formula; symmetry; system; method; result
BeCdSi2As4; I-4; -; SCAN; harmonic mean of the directional hole effective masses 0.219 m_0
wurtzite MgTe; -; under +1.8% shear between [1-100] and [11-20]; PET-OMat-S (machine-learned potential); "energy difference ΔE with respect to the unstrained lattice 0.360 meV per atom; shear stress component 0.196 GPa"
ordered CsSrP0.5As0.5; P4mm; biaxial ε∥ = -2.25%, (001) plane; rMS-RPBEl; calculated bandgap 1.65 eV
CuO2; I4_1/amd; -; r2SCAN+rVV10; calculated bandgap 0.00 eV